Computed values

When TiN on nitride planes Al·Al·Al·Al·Al·Al·Al·Al on GaN at −2.4% strain, In in channel plane 3 is calculated with PBE (remark: planes in order from the GaN), the ns is 18.3 10¹²/cm², the average barrier height is 1.94 eV, the smallest buckling of any nitride plane is 0.61 angstrom, the 2DEG depth is 5.99 angstrom and the subband spacing is 1.16 eV.

We ran LDA on the AlN/GaN heterojunction at −2.4% strain with NbN as the gate, a 7 ML barrier and In in atomic plane 3 of the channel (remark: planes in order from the GaN) and found that its ns is 15.8 10¹²/cm², its average barrier height is 1.96 eV, its smallest buckling of any nitride plane is 0.59 angstrom, its 2DEG depth is 5.64 angstrom and its subband spacing is 1.20 eV.

When NbC on nitride planes Al·Al·Al·Al·Al·Al·Al·Al·Al·Al·Al on GaN at +0% strain, In in channel plane 2 is calculated with PBE (remark: planes in order from the GaN), the ns is 18.1 10¹²/cm², the average barrier height is 1.99 eV, the smallest buckling of any nitride plane is 0.58 angstrom, the 2DEG depth is 3.85 angstrom and the subband spacing is 0.814 eV.

When the TiC/(AlN)_14/GaN stack (ε = −2%, In in channel plane 4) is calculated with LDA (remark: planes in order from the GaN), the ns is 21.3 10¹²/cm², the average barrier height is 2.44 eV, the smallest buckling of any nitride plane is 0.58 angstrom, the 2DEG depth is 7.74 angstrom and the subband spacing is 1.16 eV.